{"formula": "trigonal PbNi2Re2TeO14", "sg": "P3, No. 143", "case": "start: r²SCAN", "xc": "spin-polarised G0W0@r²SCAN", "energy of the lowest unoccupied d state above the CBM (G0W0 from r2SCAN) [eV]": 1.35}
{"formula": "rhombohedral AlCrO3", "sg": "R-3, No. 148", "case": "start: r²SCAN", "xc": "spin-polarised G0W0@r²SCAN", "energy of the lowest unoccupied d state above the CBM (G0W0 from r2SCAN) [eV]": 0.00}